Simulation summary

EV93 run on Ta3Pt4, thin film exposing the (110) face, about 7 Å thick, with Nb for the outermost Ta finished: D(E) averaged from about 0.2 eV below to about 0.2 eV above EF = 0.640 states/eV per atom
r²SCAN run on Nb2Pt (I4/mcm), (101) surface, 12.0 Å film finished: D(E) averaged from about 0.2 eV below to about 0.2 eV above EF = 0.989 states/eV per atom
LDA (VWN) run on orthorhombic ZrTiPt2Si2(010) slab (Pmc21, orthorhombic), 7.4 Å film finished: D(E) averaged from about 0.2 eV below to about 0.2 eV above EF = 0.860 states/eV per atom
r²SCAN run on La3Rh2In3 (C2/m), (010) surface, 4.8 Å film finished: D(E) averaged from about 0.2 eV below to about 0.2 eV above EF = 0.901 states/eV per atom
r²SCAN run on rhombohedral Au2AgZn4 (R-3m, rhombohedral) finished: D(E) averaged from about 0.2 eV below to about 0.2 eV above EF = 0.259 states/eV per atom
r²SCAN run on hexagonal Sr3PdSn3Bi2(10-10) slab (P-62m, hexagonal), 7.1 Å film finished: D(E) averaged from about 0.2 eV below to about 0.2 eV above EF = 0.239 states/eV per atom
GGA-PBEsol run on tetragonal MgY2 (P4/mmm, tetragonal) finished: D(E) averaged from about 0.2 eV below to about 0.2 eV above EF = 1.334 states/eV per atom
r²SCAN run on tetragonal Y2Rh2Au(100) slab (P4/mbm, tetragonal), 10.7 Å film finished: D(E) averaged from about 0.2 eV below to about 0.2 eV above EF = 0.530 states/eV per atom
mBEEF run on tetragonal ZnIn8(101) slab (I4/mmm, tetragonal), 8.2 Å film (remark: doubtful) finished: D(E) averaged from about 0.2 eV below to about 0.2 eV above EF = 0.397 states/eV per atom
HSE run on Sc4Ni2ZnGa (R-3m) finished: D(E) averaged from about 0.2 eV below to about 0.2 eV above EF = 0.510 states/eV per atom
WC run on HfCoSi2 (Cmcm) finished: D(E) averaged from about 0.2 eV below to about 0.2 eV above EF = 0.394 states/eV per atom
HSE run on tetragonal Ba4Sr4Ca5(101) slab (I4/m, tetragonal), 16.5 Å film finished: D(E) averaged from about 0.2 eV below to about 0.2 eV above EF = 1.156 states/eV per atom